WS2 in the monolayer limit, one impact of a neutral 25 eV Ar atom, incident along the normal, aimed at a point 0.1 Å from the highest W atom, on a line that passes 1.77 Å from S at the top and 1.80 Å from S at the top, slab at 0 K, at the moment of the greatest force on the projectile; r²SCAN molecular dynamics (remark: one trajectory, not a mean); net force on the projectile 25.9 eV/Å; nearest-neighbour projectile–W separation d_NN 1.85 angstrom; depth of the impinging particle referenced to the topmost atom of the host (positive downwards) -0.22 angstrom; kinetic energy E_kin of the bombarding particle 0.24 eV
wurtzite ZnO in #186, S substitutional on O complexed with a Cu substitutional on Zn (S_O–Cu_Zn), charge-state-specific ground-state geometry; hybrid DFT (HSE06) (remark: not checked against measurements); Fermi level above E_V at which the stable charge state changes between +1 and 0, for a hydrostatic volume change of -1.5% 0.494 eV; thermodynamic transition level (+1/0) relative to the valence band maximum, uniaxial stress along [100] giving +1% strain, energetically preferred orientation 0.503 eV
H2O + Si(OH)3(Si(SiH3)3) → Si(OH)4 + SiH(SiH3)3 (in water), pure water as a continuum only, non-dissociated solutes at 1 mol/L; PBE0-D3(BJ)/SMD//B3LYP-D4 (remark: checked against only a few measurements); G(products) − G(reactants) at 25 °C -93.4 kJ mol⁻¹
silver solute at the Σ3[1-10](111) symmetrical tilt grain boundary in body-centered cubic tungsten, area per solute atom of 0.70 nm²; DFT (r2SCAN) (remark: this method missed its lab check); segregation energy at the most stable site, relative to a substitutional site in bulk W (negative = favorable segregation) -1.44 eV
gallium on the arsenic site near the Al2O3/In0.5Ga0.5As(110) interface, d = 3.1 Å from interface 1 on the In0.5Ga0.5As side, upper In0.5Ga0.5As (110) face contacting Al2O3, 2×Ga + 2×In coordination; HISS (remark: one site in one model; the same calculation in HSE06 missed its lab check); effective correlation energy U_eff at charge state +1 -0.29 eV; effective correlation energy U_eff at charge state 0 0.91 eV; effective correlation energy U_eff at charge state -1 0.01 eV
GaCl2(H2O)-PH2 (GaP cluster model), second intermediate of Ga-P bond oxidation by H2O2 in aqueous solution, 3 further explicit waters, etchant at 1 mol/L, multistep oxidation; at this point: with the bond whole and a new group other than water on the metal; B3LYP-D4/C-PCM; length of the Ga–P bond to the leaving group 2.540 angstrom
amorphous GaZnO_x (Ga/Zn = 1/1), H atom (of a hydroxyl; nearest O at 0.994 and 1.69 Å; its O has Ga at 1.88 Å (which has 5 O), Zn at 2.02 Å (4 O)) at interstitial H (charge +1; as a hydroxyl; nearest metals Zn at 2.2 Å, Ga at 2.3 Å, Zn at 2.4 Å, Zn at 2.6 Å and Ga at 2.6 Å); LAK on r²SCAN geometries (remark: such values missed their lab check, which had only other elements; a learned potential made the glass); C_Q(²H) 0.201 MHz; asymmetry η_Q of the quadrupole coupling tensor 0.10
Zn-O bond cleavage in Zn(OH)(H2O)2-OIn(OH)2(H2O) (a cluster model for In, Ga, Zn or Sn oxides such as IGZO or ITO) by aqueous HCl, with 3 extra waters treated explicitly, 1 mol L⁻¹ preassembled etchant, metal first coordinates the incoming group; LC-ωPBE-D3(BJ)/SMD//B3LYP-D4 (remark: this method missed its lab check; includes the metal's uptake of water; the metal may hold too few waters; forms with a further bridge, which can be much lower, were left out); complexation free energy at 25 °C (reactant complex minus separated reactants) -65.1 kJ mol⁻¹; ΔG_TS1 relative to the sum of the isolated reactants (Zn–Cl bond making, T = 25 °C) -53.1 kJ mol⁻¹; Gibbs free energy of the intermediate (bond intact, new non-water ligand on the metal) relative to the separated reactants at 25 °C -95.0 kJ mol⁻¹; ΔG(TS2) relative to separated reactants at 25 °C, Zn–O forms and Zn–O breaks -48.6 kJ mol⁻¹; Gibbs free energy of the product complex relative to the separated reactants at 25 °C -80.0 kJ mol⁻¹